r2SCAN meta-GGA run on Hf4Ru3Pd (space group Pmmm) finished: calculated band gap with spin-orbit coupling = 0.00 eV